MS2 predicts that tetragonal GeSi$_6$C (P$\bar{4}$2m, No. 111) (remark: doubtful: it includes the strain energy of another functional's geometry) has an E$_{form}$ of 0.21 eV/atom.

GW (G0W0 from PBE) predicts that tetragonal Sc$_3$InN$_4$ (I4/mmm, No. 139) (at 4.5 GPa) has a computed VBM–CBM gap of 1.62 eV.